Simulation summary

* Na2MgGeO4 (0 1 0) (space group Pc, #7): RPBE ΔE_H (RPBE) 0.76 eV
* YSiO (space group R-3m, #166): DFT (PBEsol) density ρ 4.40 g/cc, formation energy with respect to competing phases 73 meV atom⁻¹